Calculated properties

## AuPd2NiSi4 in Pm, monoclinic
MACE-MPA-0 (machine-learned potential) results
mean atomic volume: 15 Å³/atom